We ran r²SCAN+U with the gap of HSE06, with independent particles on CaCuO2 [P4/mmm] (gap: HSE06, wavelength: 332, period: 91, width: 27, height: 136) and found that its real part of the film's complex refractive index at 332 nm is 2.81 and its film extinction coefficient at 332 nm is 1.45.